Calculated properties

[r2SCAN+rVV10] Si(OEt)4 adsorbed on amorphous SiO2 with 4.1 OH per nm², coverage 0.69 × 10¹⁴ cm⁻², molecular state (remark: one small patch, and a learned potential made the glass; the surface is metastable, as it has a lower form): shortest hydrogen bond (O-H···O, from the surface's H to the acceptor) = 1.62 Å, largest change in C-O bond length on adsorption = 0.021 Å, largest change in Si-O bond length on adsorption = 0.014 Å
[r2SCAN+rVV10] HCl adsorbed on GaN(10-10), with one F on each top Ga and one H on each top N, coverage 1.01 × 10¹⁴ cm⁻², molecular state (remark: at best metastable, as a reacted form is lower in r2SCAN+rVV10): shortest hydrogen bond (N-H···Cl, from the surface's H to the acceptor) = 2.56 Å, largest change in Cl-H bond length on adsorption = 0.014 Å
[r2SCAN+rVV10] fluorinated α-Al2O3(0001) (15.3 bridging F/nm²) with adsorbed HF, coverage 0.73 × 10¹⁴ cm⁻², molecular state: shortest hydrogen bond (F-H···F, from the adsorbate's H to the acceptor) = 1.92 Å, largest change in F-H bond length on adsorption = 0.003 Å
[r2SCAN+rVV10] hexafluoroacetylacetone (enol) adsorbed on Si(100)-(2×1), with one OH and one H on each dimer, and every OH on the same side of the row, coverage 0.85 × 10¹⁴ cm⁻², molecular state (remark: at best metastable, as a reacted form is lower in r2SCAN+rVV10): shortest hydrogen bond (O-H···O, from the surface's H to the acceptor) = 1.86 Å, largest change in O-H bond length on adsorption = -0.010 Å
[r2SCAN+rVV10] SiH3(NiPr2) on an a-InGaZnO4 surface with an OH density of 6.9 nm⁻², coverage 0.86 × 10¹⁴ cm⁻², molecular state (remark: one small patch, and a learned potential made the glass; the surface is metastable, as it has a lower form): shortest hydrogen bond (O-H···N, from the surface's H to the acceptor) = 1.78 Å, largest change in Si-N bond length on adsorption = 0.046 Å, largest change in C-N bond length on adsorption = 0.021 Å, largest change in Si-H bond length on adsorption = -0.011 Å
[r2SCAN+rVV10] HCOOH on AlN(0001) where each top Al atom carries either NH2 (three in four) or NH3 (one in four), coverage 1.00 × 10¹⁴ cm⁻², molecular state (remark: the slab has an unscreened polarization field; at best metastable, as a reacted form is lower in r2SCAN+rVV10): shortest hydrogen bond (O-H···N, from the adsorbate's H to the acceptor) = 1.64 Å, largest change in O-H bond length on adsorption = 0.070 Å, largest change in C-O bond length on adsorption = -0.029 Å, largest change in C-H bond length on adsorption = 0.003 Å
[r2SCAN+rVV10] Ru(acac)3 adsorbed on β-Si3N4(0001) with 6.0 NH2 and 6.0 NH per nm², coverage 0.67 × 10¹⁴ cm⁻², molecular state: shortest hydrogen bond (N-H···O, from the surface's H to the acceptor) = 2.16 Å, largest change in Ru-O bond length on adsorption = 0.026 Å, largest change in C-O bond length on adsorption = 0.016 Å, largest change in C-C bond length on adsorption = 0.014 Å
[r2SCAN+rVV10] HCl adsorption complex on fully NH-terminated TiN(111), the NH sitting in the following N layer positions, coverage 1.08 × 10¹⁴ cm⁻², molecular state (remark: an idealized termination; at best metastable, as a reacted form is lower in r2SCAN+rVV10): shortest hydrogen bond (Cl-H···N, from the adsorbate's H to the acceptor) = 2.39 Å, largest change in Cl-H bond length on adsorption = 0.031 Å
[r2SCAN+rVV10] Cl2-adsorbed hydroxylated anatase TiO2 (001) surface, 4.7 terminal OH groups/nm², coverage 0.78 × 10¹⁴ cm⁻², molecular state (remark: the real surface's reconstruction is left out): shortest hydrogen bond (O-H···Cl, from the surface's H to the acceptor) = 2.39 Å, largest change in Cl-Cl bond length on adsorption = 0.042 Å
[r2SCAN+rVV10] NH2 on 1 ML OH-capped 4H-SiC(0001) (one OH atop each top Si), coverage 1.02 × 10¹⁴ cm⁻², molecular state (remark: an idealized termination): shortest hydrogen bond (O-H···N, from the surface's H to the acceptor) = 1.67 Å, largest change in N-H bond length on adsorption = -0.005 Å
[r2SCAN+rVV10] O3/θ-TaN(0001) with a full monolayer of NH on the next-layer N positions, coverage 1.12 × 10¹⁴ cm⁻², molecular state (remark: an idealized termination; at best metastable, as a reacted form is lower in r2SCAN+rVV10): shortest hydrogen bond (N-H···O, from the surface's H to the acceptor) = 1.63 Å, largest change in O-O bond length on adsorption = 0.070 Å
[r2SCAN+rVV10] hydroxylated monoclinic HfO2(-111) with 2.3 terminal OH, 2.3 bridging OH and 2.3 H2O per nm², with HCl adsorbed, coverage 0.76 × 10¹⁴ cm⁻², molecular state (remark: at best metastable, as a reacted form is lower in r2SCAN+rVV10): shortest hydrogen bond (Cl-H···O, from the adsorbate's H to the acceptor) = 1.63 Å, largest change in Cl-H bond length on adsorption = 0.063 Å